Mn2Au3 [I4/mmm]
functional: DFT (r2SCAN)
C11: 137 GPa
C12: 126 GPa
C13: 105 GPa
C33: 204 GPa
C44: 61.2 GPa
C66: 85.8 GPa

hexagonal Zr<sub>6</sub>FeAg<sub>2</sub> [No. 189]
functional: DFT (r2SCAN)
C11: 143 GPa
C12: 83.7 GPa
C13: 83.3 GPa
C33: 138 GPa
C44: 28.6 GPa

orthorhombic Ca<sub>6</sub>PdIn<sub>5</sub> [No. 71]
functional: DFT (r2SCAN)
C44: 35.3 GPa
C55: 6.1 GPa
C66: 37.2 GPa

monoclinic Sc<sub>2</sub>AuSi<sub>2</sub> [No. 12]
functional: DFT (r2SCAN)
C11: 202 GPa
C12: 91.8 GPa
C13: 71.2 GPa
C22: 202 GPa
C23: 74.8 GPa
C33: 193 GPa

monoclinic Sr<sub>2</sub>TaN<sub>3</sub> [No. 15]
functional: DFT (r2SCAN)
C44: 40.4 GPa
C55: 42.5 GPa
C66: 29.7 GPa
C15: -12.7 GPa
C25: -14.6 GPa
C35: 1.2 GPa

tetragonal BaCu<sub>8</sub>As<sub>4</sub> [No. 87]
functional: DFT (r2SCAN)
C11: 144 GPa
C12: 70.5 GPa
C13: 53.0 GPa
C33: 138 GPa
C44: 35.7 GPa
C66: 22.7 GPa

orthorhombic Mn<sub>2</sub>Zn<sub>6</sub>Ga [No. 69]
functional: DFT (r2SCAN)
C11: 131 GPa
C12: 64.2 GPa
C13: 73.5 GPa
C22: 135 GPa
C23: 63.3 GPa
C33: 139 GPa

Ca3Pt2Au [Cmmm]
functional: DFT (r2SCAN)
C11: 112 GPa
C12: 44.4 GPa
C13: 50.0 GPa
C22: 113 GPa
C23: 51.6 GPa
C33: 110 GPa

orthorhombic Sc<sub>5</sub>Rh<sub>6</sub>Au [No. 71]
functional: DFT (r2SCAN)
C44: 66.1 GPa
C55: 58.5 GPa
C66: 68.1 GPa

monoclinic Er<sub>5</sub>(BO<sub>3</sub>)<sub>2</sub>F<sub>9</sub> [No. 15]
functional: DFT (r2SCAN)
C11: 171 GPa
C12: 96.7 GPa
C13: 79.3 GPa
C22: 233 GPa
C23: 120 GPa
C33: 278 GPa

orthorhombic LaPd<sub>4</sub>Zn [No. 65]
functional: DFT (r2SCAN)
C11: 190 GPa
C12: 102 GPa
C13: 87.5 GPa
C22: 197 GPa
C23: 88.5 GPa
C33: 228 GPa

monoclinic Zn<sub>3</sub>GeF<sub>8</sub> [No. 8]
functional: DFT (r2SCAN)
remark: elastically unstable
C44: 6.8 GPa
C55: 9.1 GPa
C66: -0.7 GPa
C15: -7.2 GPa
C25: -0.4 GPa
C35: -0.3 GPa

tetragonal PtGe<sub>4</sub> [No. 125]
functional: DFT (r2SCAN)
C11: 149 GPa
C12: 57.7 GPa
C13: 63.2 GPa
C33: 122 GPa
C44: 17.2 GPa
C66: 54.8 GPa

Dy4Ni2InGe4 [C2/m]
functional: DFT (r2SCAN)
C44: 73.9 GPa
C55: 51.3 GPa
C66: 71.6 GPa
C15: -13.6 GPa
C25: 7.2 GPa
C35: 3.1 GPa

orthorhombic MnRh<sub>5</sub> [No. 65]
functional: DFT (r2SCAN)
C11: 361 GPa
C12: 161 GPa
C13: 179 GPa
C22: 351 GPa
C23: 163 GPa
C33: 357 GPa

rocksalt yttrium monotelluride [No. 225]
functional: r2SCAN+rVV10
C11: 175 GPa
C12: 16.1 GPa
C44: 9.3 GPa

tetragonal LiAcNH [No. 129]
functional: DFT (r2SCAN)
C11: 147 GPa
C12: 60.9 GPa
C13: 22.8 GPa
C33: 129 GPa
C44: 32.9 GPa
C66: 66.6 GPa

orthorhombic BaMgZnAl<sub>2</sub> [No. 44]
functional: DFT (r2SCAN)
C11: 95.5 GPa
C12: 15.9 GPa
C13: 33.8 GPa
C22: 91.1 GPa
C23: 27.7 GPa
C33: 76.1 GPa

orthorhombic W<sub>2</sub>NiB<sub>2</sub> [No. 71]
functional: DFT (r2SCAN)
C11: 570 GPa
C12: 237 GPa
C13: 262 GPa
C22: 608 GPa
C23: 176 GPa
C33: 599 GPa

triclinic Sr<sub>3</sub>YCr<sub>2</sub>O<sub>8</sub> [No. 1]
functional: r2SCAN+U
C11: 235 GPa
C12: 81.2 GPa
C13: 94.2 GPa
C22: 231 GPa
C23: 87.2 GPa
C33: 273 GPa

tetragonal ScZr<sub>4</sub>Co<sub>5</sub> [No. 123]
functional: DFT (r2SCAN)
C11: 223 GPa
C12: 77.9 GPa
C13: 74.4 GPa
C33: 222 GPa
C44: 66.0 GPa
C66: 67.4 GPa

monoclinic SrBeF<sub>4</sub> (strontium fluoroberyllate) [No. 14]
functional: DFT (r2SCAN)
C11: 83.8 GPa
C12: 52.9 GPa
C13: 22.6 GPa
C22: 110 GPa
C23: 51.8 GPa
C33: 122 GPa

SnIrSe [P21/c]
functional: DFT (r2SCAN)
C11: 233 GPa
C12: 82.9 GPa
C13: 71.3 GPa
C22: 270 GPa
C23: 67.1 GPa
C33: 240 GPa

monoclinic Pd<sub>4</sub>AgAu<sub>3</sub> [No. 10]
functional: DFT (r2SCAN)
C11: 235 GPa
C12: 105 GPa
C13: 144 GPa
C22: 230 GPa
C23: 148 GPa
C33: 193 GPa

hexagonal Ti<sub>4</sub>GeC<sub>2</sub>P [No. 187]
functional: DFT (r2SCAN)
C11: 318 GPa
C12: 87.9 GPa
C13: 111 GPa
C33: 337 GPa
C44: 145 GPa

Sc2Co2Ga [Immm]
functional: DFT (r2SCAN)
C44: 26.5 GPa
C55: 51.8 GPa
C66: 63.8 GPa

SrCa2MgF8 [P2/m]
functional: DFT (r2SCAN)
C46: 4.1 GPa

SrHfO3 [P4mm]
functional: DFT (r2SCAN)
C11: 358 GPa
C12: 80.7 GPa
C13: 83.1 GPa
C33: 313 GPa
C44: 74.2 GPa
C66: 87.4 GPa

Ga2Te3 [Imm2]
functional: r2SCAN+rVV10
C11: 77.2 GPa
C12: 6.2 GPa
C13: 18.1 GPa
C22: 65.1 GPa
C23: 19.3 GPa
C33: 43.5 GPa

Y6AsP3S2 [C2/m]
functional: DFT (r2SCAN)
C11: 203 GPa
C12: 32.2 GPa
C13: 36.2 GPa
C22: 172 GPa
C23: 70.6 GPa
C33: 164 GPa

triclinic GeTeSe [No. 1]
functional: r2SCAN+rVV10
C45: 0.0 GPa
C46: 0.4 GPa
C56: -2.7 GPa

monoclinic Sc<sub>5</sub>O<sub>5</sub>N [No. 12]
functional: DFT (r2SCAN)
C11: 326 GPa
C12: 95.9 GPa
C13: 92.5 GPa
C22: 387 GPa
C23: 89.4 GPa
C33: 353 GPa